Computed values

## SnSb₁₁ (No. 156)
r2SCAN results
DOS within ~0.4 eV of EF: 0.233 states/eV per atom

## Pt₅Ni(101̄0) surface (No. 189), 16.3-Å-thick slab
PBEsol results
WF: 5.33 eV